Calculations on GaIn2N3 [P3m1, trigonal] with r²SCAN+SOC yield a formation energy of -0.20 eV per atom. With PET-OMat-S (machine-learned potential), we obtain for AlCo3Sc2 [R-3m, rhombohedral] a formation energy of -0.43 eV per atom. Calculations on AuAgIr2Hf8 [I4/mmm, tetragonal] with r²SCAN+SOC (remark: doubtful: it includes the strain energy of another functional's geometry) yield a formation energy of -0.50 eV per atom. Calculations on GaAl2InBAs5 [Cm, monoclinic] with PET-MAD-S 1.6 (machine-learned potential) yield a formation energy of -0.32 eV per atom. With DFT-LDA, we obtain for Pt2Zr2Sr [I4/mmm, tetragonal] a formation energy of -0.82 eV per atom. With MACE-MPA-0 (machine-learned potential), we obtain for Al3Cu2RhZr3 [P-62m, hexagonal] a formation energy of -0.60 eV per atom. Calculations on WSrF6 [P312, trigonal] with BEEF-vdW yield a formation energy of -2.96 eV per atom. Calculations on GaAg5Zr [P4/mmm, tetragonal] with HSE06 hybrid DFT yield a formation energy of 0.18 eV per atom. Calculations on Al2NbC2 [R-3m, rhombohedral] with RPA@r²SCAN yield a formation energy of -0.26 eV per atom. With SevenNet-0 (machine-learned potential), we obtain for PtRh5 [Cmmm, orthorhombic] a formation energy of -0.01 eV per atom. With DFT (PBEsol), we obtain for CuPdScMg [F-43m, cubic] a formation energy of -0.50 eV per atom. With WC, we obtain for Hf2NbRu2Cu [P4mm] (remark: doubtful: it includes the strain energy of another functional's geometry) a formation energy of -0.41 eV per atom. With BLYP, we obtain for ZnHgCd2S4 [R3m, rhombohedral] (remark: doubtful: it includes the strain energy of another functional's geometry) a formation energy of -0.71 eV per atom. With DFT-LDA, we obtain for Al8NiTi2 [P4/mmm, tetragonal] a formation energy of -0.43 eV per atom. With DFT (PBEsol), we obtain for WAu5 [Cmmm] a formation energy of 0.34 eV per atom. Calculations on Ga3P3Te4Se2 [P-1, triclinic] with DFT (PBEsol) yield a formation energy of 0.00 eV per atom. With r2SCAN meta-GGA, we obtain for argyrodite Li6PO5Br a formation energy of -2.34 eV per atom. With rMS-RPBEl, we obtain for LaGeS [P4/nmm] a formation energy of -1.37 eV per atom. With r2SCAN meta-GGA, we obtain for BaCu2Al [R-3m] a formation energy of -0.23 eV per atom. Calculations on HfTiCSi [Pmn21] with PET-MAD-S 1.6 (machine-learned potential) (remark: doubtful: it relaxed to a cell whose proportions differ from the given one's by over 8%) yield a formation energy of -0.59 eV per atom. With MACE-MPA-0 (machine-learned potential), we obtain for BiPb2Be2Sb3 [C2, monoclinic] a formation energy of 0.15 eV per atom. With OFR2, we obtain for Ir3Ru3V2 [P-6m2, hexagonal] (remark: doubtful: it includes the strain energy of another functional's geometry) a formation energy of -0.34 eV per atom. With GAM, we obtain for Al5In2P4As3 [R3m, rhombohedral] a formation energy of 0.07 eV per atom. Calculations on Cs2P2S5O [Imm2, orthorhombic] with r2SCAN meta-GGA yield a formation energy of -1.12 eV per atom. Calculations on TiMg [Cmme, orthorhombic] with LAK (remark: doubtful: it includes the strain energy of another functional's geometry) yield a formation energy of 0.02 eV per atom. Calculations on Au2BaAs2 [P2_1/m, monoclinic] with optB86b-vdW (remark: doubtful: it includes the strain energy of another functional's geometry) yield a formation energy of -0.58 eV per atom. With PET-OMAD-S (machine-learned potential), we obtain for Al2In2AsP3 [P3m1, trigonal] a formation energy of -0.33 eV per atom. With r²SCAN+rVV10, we obtain for SnO2 [I4/m, tetragonal] (remark: doubtful: it includes the strain energy of another functional's geometry) a formation energy of -1.83 eV per atom. Measurements on SnO2 (tetragonal, P42/mnm) find a formation enthalpy of -580.7 kJ/mol (298 K). Calculations on ZnAu4Ge2 [P4/mmm, tetragonal] with DFT-LDA (remark: doubtful: it includes the strain energy of another functional's geometry) yield a formation energy of 0.03 eV per atom. With revTPSS, we obtain for Zn4SSeTe2 [P3m1] (remark: doubtful: it includes the strain energy of another functional's geometry) a formation energy of -0.47 eV per atom. With DFT-LDA, we obtain for Pb7S2Se3Te2 [R3m, rhombohedral] (remark: doubtful: it includes the strain energy of another functional's geometry) a formation energy of -0.23 eV per atom. With DFT (PBEsol), we obtain for Li2MgBr4 [Cmmm] a formation energy of -1.67 eV per atom.